According to r²SCAN+rVV10, B2H6(ads) on bare α-phase Al2O3(0001) (associative (non-dissociative) adsorption at 0.73 nm⁻²) has a shortest bond from adsorbate H to surface Al of 1.90 Å and a largest adsorption-induced change in B-H bond length of 0.037 Å.